{"compound": "WSeS", "space_group": "Cm", "system": "+2% biaxial strain in the (001) plane, other dimensions held", "method": "PBE+D3(BJ)", "strain energy [meV/atom]": 11.80, "mean in-plane stress σ∥ (positive = tensile) [GPa]": 4.971}
{"compound": "Mn2OS", "space_group": "P2_1/m", "system": "(100) in-plane biaxial strain of -2.4%, no out-of-plane cell relaxation", "method": "PBEsol", "remark": "doubtful", "strain energy [meV/atom]": 12.07}